Computed values

- GeWO4 in No. 15: r2SCAN+U electrons per atom (filled shells, Ge 4s) 1.8, band centre from the valence band top (filled shells, Ge 4s) -5.45 eV, electrons per atom (filled shells, Ge 4p) 0.9, band centre from the valence band top (filled shells, Ge 4p) -5.19 eV, electrons per atom (filled shells, W 5d) 3.0, band centre from the valence band top (filled shells, W 5d) -5.45 eV